First-principles data

According to optB88-vdW//r2SCAN+rVV10, the reaction [C8H17O3P]H* + Ru(EtCp)2 → [C8H17O3P]Ru(EtCp)* + EtCpH (Ru(EtCp)2 = bis(ethylcyclopentadienyl)ruthenium) at a full inhibitor layer of octylphosphonic acid (bound by OctPO3H2 → PC8H18O3* + ½ H2; 5.4 per nm²) on clean Cu(111) surface (supercell area of 1.48 nm²) (remark: not checked against measurements; from a constrained structure, not a true saddle) has a transition-state energy (relative to the separated reactants) of 10.87 eV and an activation barrier (from the adsorbed state) of 11.51 eV.
At the r2SCAN+rVV10 level, the reaction O-[C3H9Si]* + CoCp(CO)2 → O-Co(CO)2* + [C3H9Si]C5H5 (CoCp(CO)2 = dicarbonyl(cyclopentadienyl)cobalt) at a full inhibitor layer of (dimethylamino)trimethylsilane (bound by SiMe3(NMe2) + H* → SiC3H9* + C2H7N; 2.8 per nm²), less one molecule per cell, on OH-terminated amorphous SiO2 (4.1 OH nm⁻²) (supercell area of 1.45 nm²) (remark: not checked against measurements; from a constrained structure, not a true saddle; one patch of a glass that a learned potential made; the slab has a lower form) shows a transition-state energy (relative to the separated reactants) of 3.44 eV and an activation barrier (from the adsorbed state) of 4.08 eV.
According to rev-vdW-DF2//r2SCAN+rVV10, the reaction Ru(EtCp)2 → Ru(EtCp)* + EtCp* (Ru(EtCp)2 = bis(ethylcyclopentadienyl)ruthenium) on bare amorphous HfO2 (1.19 nm² cell) (remark: r2SCAN+rVV10 missed its lab check on barriers; a lower path may exist; one patch of a glass that a learned potential made) has a transition-state energy (relative to the separated reactants) of 1.21 eV.
According to optB88-vdW//r2SCAN+rVV10, the reaction [C8H18O3P]* + Ru(tmm)(CO)3 → [C8H18O3P]Ru(tmm)(CO)2* + CO (Ru(tmm)(CO)3 = tricarbonyl(trimethylenemethane)ruthenium) at a full inhibitor layer of octylphosphonic acid (bound by OctPO3H2 → PC8H18O3* + ½ H2; 5.0 per nm²) on bare TiN(100) (1.78 nm² cell) (remark: not checked against measurements; from a constrained structure, not a true saddle) has a transition-state energy (relative to the separated reactants) of 3.95 eV and an activation barrier (from the adsorbed state) of 4.49 eV.